aqueous conversion of [Co(NH2OH)(OH)(H2O)4]⁺ (octahedral, quartet, ligand bound by 1 amine N, protonated at O on N) to [Co(NH2OH)(OH)(H2O)3]⁺ (trigonal bipyramidal, quartet, ligand bound by 1 amine N, protonated at O on N), balanced by liquid water; ligand, in any protonation state: hydroxylamine by PBE0-D3(BJ)/SMD//B3LYP-D4 with no outer waters (remark: not checked against measurements) => standard Gibbs energy change at 25 °C 10.2 kJ/mol
HfO2/SiO2 gate stack on Si(110), Si atom (bonded to 4 O at 1.60 to 1.64 Å; 4.0 Å from the defect's centre; 1.4 Å into the amorphous SiO2 from the Si/SiO2 interface at the channel's upper face) at a Si dangling bond (backed by three Si, a centre of the Pb family) (charge 0; spin moment 1 μB; 0.9 Å into the Si from the Si/SiO2 interface at the channel's upper face) in a stack by HSE06 ΔSCF (remark: atoms' shifts narrowly missed their lab check; one small model of the interface; the mean of any spin-split line; the frozen core made Si's shifts 12% too large in test molecules) => core-level Si 2p binding-energy shift (relative to the same atom without the defect) 0.06 eV
NH2 adsorbed on the (10-12) facet of NbSi2 with Si as the terminating layer by rev-vdW-DF2 => shortest bond from adsorbate N to surface Si 1.81 Å, shortest bond from adsorbate N to surface Nb 2.32 Å, N-H bond length within the adsorbate 1.02 Å
peroxide defect formed by hole self-trapping (charge state +2) in a-InGaZnO4 (cooling rate 3 K/ps), on atoms within a few Å of an O site at the VBM, initially bonded to Zn (1.86 Å), In (2.03 Å) and In (2.10 Å) by hybrid DFT (HSE06) (remark: a learned potential made the glass; not checked against measurements, and a related check on crystals missed; a single hole may be bound too weakly; one site in one model) => effective correlation energy U -1.28 eV
CH2CHCHCHO* → CH2CHCHCO* + H* on Rh(211) by r2SCAN+rVV10//rev-vdW-DF2 (remark: the same calculation in rev-vdW-DF2 missed its lab check; the slab's lower magnetic state isn't used) => activation barrier from the adsorbed reactant 0.77 eV
rhombohedral molybdenum disulfide, O_{S} center, site 3a, first shell 3 × Mo at 2.40 Å on average, μi = μi(elemental) by r2SCAN+rVV10 with HSE06 band edges (remark: not checked against measurements) => formation energy with Fermi level in mid gap -1.23 eV, most stable charge with Fermi level in mid gap 0.00 e
the reaction cyclo[C(CHC)CHCHCHCH]* → cyclo[C(CHC)CCHCHCH]* + H* on Ru(0001) by r2SCAN+rVV10//rev-vdW-DF2 (remark: the same calculation in rev-vdW-DF2 missed its lab check) => activation barrier from the adsorbed reactant 1.31 eV
intermediate minimum on the reaction profile for B–O scission by OH⁻ in the water-solvated B2O3 model cluster B(OH)2-OB(OH)2, 3 further explicit waters, etchant at 1 mol/L, associative path; at this point: adduct by B3LYP-D4/C-PCM => B-O distance (bond to the leaving group) 1.503 Å